Simulation summary

[r2SCAN] V2B3 (Cmcm), dilute Si solute (remark: it replaces V): enthalpy of solution at saturation = 1.99 eV, volume difference relative to the pure host = -1.0 Å³ per solute atom
[r2SCAN] MnP-type nickel monogermanide, dilute Si solute (remark: it replaces Ge): enthalpy of solution at saturation = 0.18 eV, volume difference relative to the pure host = -2.7 Å³ per solute atom
[r2SCAN] WC-type niobium(III) nitride, dilute O_N: enthalpy of solution at saturation = 0.48 eV, volume difference relative to the pure host = 0.5 Å³ per solute atom
[r2SCAN] Ti3W (Fm-3m), dilute In solute (remark: it replaces W): enthalpy of solution at saturation = -0.75 eV, volume difference relative to the pure host = 9.2 Å³ per solute atom